| crystal | symmetry | method | calculated bandgap energy [eV] |
|---|---|---|---|
| rocksalt magnesium monosulfide | - | GW (G0W0@r²SCAN) | 4.8 |
| CuAu2InO6 | C2/c | HSE | 1.9 |
| CaPb2PuO6 | P21/c | HSE | 2.3 |
| MgMnF5 | P-1 | r²SCAN+U | 1.9 |
| Na4BaBr6 | No. 63 | r²SCAN+rVV10 | 4.8 |
| K2ScGaF6 | No. 225 | HSE | 5.1 |
| AgPu(PO4)2 | No. 2 | r²SCAN+U | 0.9 |
| LiHBrCl | Cm | r²SCAN+rVV10 | 5.6 |
| Cs3K2UO6 | No. 12 | HSE | 0.6 |
| SrMgAgZn | No. 160 | r²SCAN | 0.0 |
| Ca2Mg3Pt2Ga | No. 8 | r²SCAN | 0.0 |
| Ba3FeRhO6 | No. 167 | HSE | 3.0 |